How well do first-principles methods describe Gd2W2O9 (P21/c)?

Formation energy. Calculations give -2.979 eV/atom with r2SCAN and -2.941 eV/atom with r2SCAN+U. Experiment gives -3795 kJ/mol, or -3.026 eV/atom (formation enthalpy, 298 K).